Simulation summary

r²SCAN-D4//ωB97X-D3(BJ) run on gaseous CoCl(tmeda), name: chloro(tetramethylethylenediamine)cobalt (remark: not checked against measurements) finished: vertical ionisation energy (VIE) = 5.72 eV, adiabatic ionisation potential (AIP) = 5.51 eV
RPBE on rescaled PBEsol geometries run on Ru in P63/mmc, (40-41) surface, unreconstructed, terrace ending in a close pair of planes, vicinal to (10-10), second lowest-energy edge termination in PBEsol, whose least coordinated atom is Ru with 6 neighbours (remark: not checked against measurements) finished: work function φ = 4.37 eV; vs lab value: Ru (hcp, P63/mmc): work function 4.71 eV (298 K)
RPBE run on carbon dangling bond with three silicon back bonds near the interface between SiO2 and the polar surfaces of 4H-SiC, 0.8 Å into the 4H-SiC from interface 2, the C face, (000-1), of 4H-SiC against SiO2, total charge 0, reaction: C• + HF → C-F + H (remark: one path at one site in one model; not checked against measurements) finished: initial-state energy relative to the isolated neutral dangling bond and gas-phase HF = 0.78 eV, saddle-point energy relative to the neutral dangling bond and HF at infinite separation = 3.34 eV, E_FS − E(DB⁰) − E(HF, gas) = 2.58 eV, reaction energy for infinitely separated reactants and products = 2.37 eV
HSE06 on r²SCAN geometries run on amorphous oxide with a metal composition of In:Ga:Zn = 1:4:1, O atom (neighbours Ga at 1.84 Å (which has 4 O), Ga at 1.86 Å (4 O), Zn at 2.08 Å (5 O); 2.91 Å from the defect) at an O vacancy (charge +1; the missing O was bonded to 3 Ga and 1 Zn; nearest metals Ga at 1.7 Å, Ga at 2.0 Å, Ga at 2.4 Å, Zn at 2.6 Å and Ga at 3.6 Å) (remark: not checked against measurements; a learned potential made the glass; this form is never the stable one in HSE06) finished: one-third of the trace of the ¹⁷O hyperfine tensor = -26.7 MHz, smallest-magnitude principal component of the oxygen-17 hyperfine interaction = -16.6 MHz, ¹⁷O hyperfine tensor eigenvalue of second-largest magnitude = -16.6 MHz, ¹⁷O HFC tensor principal value of greatest magnitude = -46.8 MHz
LAK on r²SCAN geometries run on low-density amorphous InGaZnO4 (5.24 g/cm³), Zn atom (bonded to 4 O at 1.94 to 2.10 Å) (the higher in coupling of 2 such), pristine, quenched model 6 (remark: such values missed their lab check; a learned potential made the glass) finished: C_Q(⁶⁷Zn) = 27.0 MHz
rev-vdW-DF2 run on the reaction CH2CH(CH2)O* → CH2CHCH2* + O* on Mo(110) finished: breaking C-O bond distance at the TS = 1.73 Å, magnitude of the imaginary frequency at the transition state in the rigid-slab approximation = 426 cm⁻¹, q_ads(TS), net Bader charge = -1.49 e, ΔE_ZPE‡ for the forward reaction = -0.04 eV
RPBE//rev-vdW-DF2 run on Si3H8* ⟶ SiH3SiHSiH3* + H* at the Si-terminated (011) facet of IrSi (lattice constants b < a < c) (remark: not checked against measurements; an adsorbate has partly split) finished: energy of reaction with all species adsorbed separately = -1.89 eV
r²SCAN+rVV10 run on α-cristobalite SiO2(101) with 4.9 single silanols per nm², reaction O-Hf(C5H5)(NMe2)2* + NH3 → O-Hf(NH2)(NMe2)2* + CpH (co-reactant's ligand exchange; following O-H* + HfCp(NMe2)3 → O-Hf(C5H5)(NMe2)2* + HNMe2; the grafted Hf is bonded to one O of the surface), 1.63 nm² cell finished: zero-point energy correction to the activation energy from the adsorbed state = -0.19 eV, ΔZPE of the transition state relative to the separated reactants = -0.09 eV, zero-point energy correction to the adsorption energy before reaction = 0.10 eV, zero-point correction to ΔE_rxn, from the separated reactants to the separated products = -0.04 eV
HSE06 on r²SCAN geometries run on amorphous In-Ga-Zn oxide (In:Ga:Zn = 3:1:1), Ga atom (bonded to 6 O at 1.86 to 2.16 Å), defect-free, quenched sample 1 (remark: such values missed their lab check; a learned potential made the glass) finished: ⁷¹Ga quadrupole coupling constant (C_Q) = -26.6 MHz
rev-vdW-DF2//r²SCAN+rVV10 run on 4H-SiC(0001), with one H on each top Si atom, after adsorbing 4.1 H per nm², removal of one surface atom as CH4(g), 0.98 nm² surface cell (remark: not checked against measurements; a rebuilt layer, which a real surface needn't reach; an upper bound; on the hexagonally stacked one of this polytype's two terraces) finished: energy cost of removal at the easiest site found, with any ligands abstracted from the surface = 1.62 eV
r²SCAN+rVV10 run on pyrrole adsorbed on amorphous Si3N4 with 4.3 NH2 and 4.3 NH per nm², not dissociated, surface concentration 0.86E14 cm-2 (remark: not checked against measurements; one small patch, and a learned potential made the glass; the surface is metastable, as it has a lower form) finished: adsorption energy, negative when adsorption is favourable = -0.79 eV
rev-vdW-DF2 run on substitutional F at the Mo site 2.4 Å below the Si-terminated Mo3Si(110) surface (remark: this method missed its lab check on pure metals) finished: ΔE for host + HF(g) → host with F replacing one Mo + ½ H2(g) + Mo(s) = 3.06 eV, E_seg (vs. equivalent site 4.1 Å deep, negative when this site is preferred) = -0.17 eV
r2SCAN run on amorphous oxide with a metal composition of In:Ga:Zn = 5:1:3, In atom (bonded to 6 O; 3.73 Å from the defect) at an O vacancy (charge 0; the missing O was bonded to 4 In; nearest metals In at 1.8 Å, In at 2.2 Å, In at 2.3 Å, In at 2.5 Å and In at 3.7 Å) (remark: such values missed their lab check, which had only other elements; a learned potential made the glass; the sign means little, as η is near 1) finished: C_Q (e²qQ/h) of ¹¹⁵In = 71 MHz, asymmetry parameter of the nuclear quadrupole interaction = 0.99
r²SCAN+rVV10 on rev-vdW-DF2 geometries run on bare Au(111), ordered monolayer of the thiol C18H38S (R-SH → RS* + ½ H2, R = octadecyl) (remark: not checked against measurements; without the metal adatoms that real thiolates bind; without the herringbone reconstruction; a small difference, which magnifies errors) finished: ΔE_rxn per additional molecule for a coverage change from 3.92 to 4.58 nm⁻² (exothermic if negative) = -1.8 eV, ΔE_rxn per additional molecule for a coverage change from 4.58 to 5.49 nm⁻² (exothermic if negative) = -1.4 eV
r²SCAN-D4/SMD//B3LYP-D4 with no outer waters run on aqueous conversion of [SbCl2(OH)(H2O)] (seesaw, singlet) to [SbCl2(OH)] (trigonal pyramidal, singlet), water in the balanced reaction taken as liquid (remark: not checked against measurements) finished: ΔG° at 25 °C = 0.3 kJ/mol
rev-vdW-DF2 run on Ni cluster with 2 atoms on H-covered Si(111), at one H per top Si atom, most stable structure found, including reactions with the surface (remark: the same calculation in r2SCAN+rVV10 missed its lab check; an atom lies within the surface; includes the cost of raising sunken adatoms to the surface; it reacts with the surface, and a lower structure may well be missing) finished: energy gain per atom on clustering of isolated adatoms (positive if clustering is favorable) = -0.18 eV
PBE0-D3(BJ)//ωB97X-D3(BJ) run on NH3⁺ + W(CO) + 2e⁻ fragmentation channel of gas-phase W(CO)(NH3) under electron impact (remark: not checked against measurements; a ground state's spin is unsure) finished: thermodynamic threshold energy at 0 K = 11.23 eV
DD-RSH-CAM run on Al3YN4 in Cm, monoclinic, Ge_Al defect, ordered compound, not a random alloy, Wyckoff site 2a, 4 × N at d_avg = 1.96 Å (remark: this method missed its lab check) finished: most positive thermodynamically stable charge state = 1 e, minimum stable charge state = -1 e
r²SCAN+rVV10 run on hydroxylated monoclinic ZrO2(-111) surface bearing 4.5 bridging OH/nm², etch step *Zr + *OH + HCl(g) + H2O(g) → *Zr-Cl + H2O(g) + H2O(g) (HCl turning OH into H2O, with H2O as the proton's relay), 1.33 nm² surface cell (remark: not checked against measurements; a better way to the gas may need less; no saddle was found) finished: max_(i<j) (E_j − E_i) along the reaction path, including desorption = 2.42 eV
rev-vdW-DF2//r²SCAN+rVV10 run on Si(001)-(2×1), otherwise clean, 1 subsurface Ge atom under the site, reaction Cl* + H* → HCl(g) (recombinative desorption) at neighbouring atoms of two dimers in one row (Si-Cl and Si-H), 2.36 nm² surface cell (remark: not checked against measurements) finished: E_rxn to fully separated products = 2.35 eV
ωB97M-V//ωB97X-D3(BJ) run on gas-phase dissociation SiCl2(OMe)⁻ → SiCl2 + OCH3⁻ (remark: not checked against measurements) finished: reaction energy for dissociation at 0 K = 4.06 eV
PBEsol + Boltzmann transport run on fcc Rh(331) with a flat, clean surface, primitive surface cell (remark: the same calculation in r2SCAN missed its lab check) finished: 1 − p, with p the Fuchs specularity parameter (0 for specular reflection) = 0.855, Δρ·d per surface, thick-film limit, averaged over current directions = 4.93 μΩ cm nm, dρ/d(1/t) per surface in the thick-film limit, J ∥ [1-10] = 3.38 μΩ cm nm, dρ/d(1/t) per surface in the thick-film limit, J ∥ [11-6] = 6.48 μΩ cm nm, complement of the specularity parameter, 1 - p, before structural relaxation (0 for specular scattering) = 0.821, thickness-normalized surface resistivity contribution, Δρ·t per surface, thick film, hypothetical perfectly diffuse surface = 5.77 μΩ cm nm
ωB97M-V//ωB97X-D3(BJ) (ωB97X-V for some structures) run on the gas-phase oxidative addition Ru(cymene) + H2O → RuH(cymene)(OH), cymene: p-cymene (remark: this method missed its lab check on transition metals' reaction enthalpies) finished: molar reaction enthalpy Δ_rH at T = 298 K = -158.1 kJ/mol, ΔG of reaction at 100 °C and 1 bar = -94.1 kJ/mol, ΔG of reaction at 200 °C and 1 bar = -76.5 kJ/mol, ΔG of reaction at 300 °C and 1 bar = -59.0 kJ/mol, ΔG of reaction at 400 °C and 1 bar = -41.6 kJ/mol
harmonic transition-state theory on r²SCAN+rVV10//rev-vdW-DF2 run on Al(CH3)2_ads + WO2Cl2_ads → Al(CH3)2Cl_ads + WO2Cl_ads over W(110) (remark: the same calculation in rev-vdW-DF2 missed its lab check on barriers; a pose with a barely broken bond is lower; only an estimate, as no saddle converged) finished: log10 of the site-normalized forward rate constant in s⁻¹ at unit coverages, 200 °C = 11.0, log10 of the site-normalized forward rate constant in s⁻¹ at unit coverages, 300 °C = 11.2, log10 of the site-normalized forward rate constant in s⁻¹ at unit coverages, 400 °C = 11.3
r²SCAN+rVV10 run on antipolar o-HfO2 (Pbca) with 6.25% of cation sites occupied by Al and 6.25% by Ta, fully relaxed, single Hf28Al2Ta2O64 SQS (remark: not checked against measurements) finished: smallest pseudocubic lattice constant = 4.959 Å, middle pseudocubic lattice parameter = 5.024 Å, largest of the three pseudocubic cell lengths = 5.189 Å
r²SCAN+rVV10 with HSE06 band edges run on molybdenite (MoS2) in P63/mmc, hexagonal, Ru_i defect (remark: a lower state may be missing; less sure for a partly filled d or f shell) finished: (+2/0) charge transition level above the VBM = 0.41 eV, (+2/0) charge transition level below the CBM = 1.07 eV, acceptor ionization energy (0/-1) = 0.82 eV, (0/-1) charge transition level below the CBM = 0.66 eV
r²SCAN + SOC run on CoYGe2 in Cmcm, orthorhombic, r2SCAN-optimized geometry with lattice parameters c < a < b finished: ballistic-limit conductance per cross-sectional area, current crossing the (001) plane = 0.694 ×10¹⁵ S/m², ballistic-limit conductance per cross-sectional area, current crossing the (100) plane = 0.596 ×10¹⁵ S/m², ballistic-limit conductance per cross-sectional area, current crossing the (010) plane = 0.300 ×10¹⁵ S/m², ballistic-limit conductance per cross-sectional area, current crossing the (110) plane = 0.585 ×10¹⁵ S/m², ballistic-limit conductance per cross-sectional area, current crossing the (101) plane = 0.653 ×10¹⁵ S/m², ballistic-limit conductance per cross-sectional area, current crossing the (011) plane = 0.679 ×10¹⁵ S/m²
PBEsol run on Sc3NiC4 in Immm, r2SCAN structure, axes a < b < c finished: ρ₀λ product along a (constant mean free path approximation) = 17.8 ×10⁻¹⁶ Ω m², ρ₀λ product along b (constant mean free path approximation) = 20.2 ×10⁻¹⁶ Ω m², product of bulk resistivity and electron mean free path for current along c, with constant mean free path = 46.4 ×10⁻¹⁶ Ω m², resistivity-mean free path product ρλ in the constant-λ approximation (from the orientationally averaged conductivity) = 23.6 ×10⁻¹⁶ Ω m²
ωB97M-V/SMD//B3LYP-D4 run on the third transition state in the aqueous cleavage of the Si-N bond of Si(NHSiH3)F2-NHSiH3 (a cluster model of silicon nitride) by F⁻, 3 further explicit waters, etchant at 1 mol/L, associative path; at this point: Si-F forms finished: Wiberg bond order between the central Si and the leaving N = 0.43, intrinsic atomic orbital (IAO) charge on the Si center = 1.88 e, net atomic charge of the leaving N from IAO population analysis = -0.95 e, Si-F WBO (bond being formed) = 0.12
optB88-vdW//rev-vdW-DF2 run on surface decomposition of SiHCl3* to SiCl3* + H* on the Si termination of tetragonal-phase MoSi2(112) (remark: the same calculation in rev-vdW-DF2 missed its lab check) finished: forward activation barrier from the adsorbed reactant = 0.55 eV, transition-state energy referenced to the vapor-phase reactant = 0.05 eV
HSE06 on r²SCAN geometries run on amorphous Ga-Zn mixed oxide with a molar Ga-to-Zn ratio of 1:5, O atom (neighbours Zn at 1.94 Å (which has 4 O), Zn at 1.99 Å (4 O), Zn at 2.00 Å (4 O), Ga at 2.09 Å (5 O); 2.42 Å from the defect) at interstitial H (charge 0; as H on metal; nearest metals Zn at 1.7 Å, Zn at 1.7 Å, Zn at 2.4 Å, Ga at 3.0 Å and Ga at 3.3 Å) (remark: a learned potential made the glass; this form is never the stable one in HSE06) finished: s-like net spin within the atom's PAW radius = 0.004 electrons, spin-up minus spin-down p occupancy of the atom's PAW sphere = 0.111 electrons
ωB97X-D3(BJ) run on reactant-side complex (gas-phase protolysis, MoF6 + N2H4 → Mo(NH2NH)F5 + HF), S = 0 finished: hydrogen–fluorine distance for the bond that the reaction forms = 2.17 Å, H-F Mayer bond order (bond formed by the reaction) = 0.00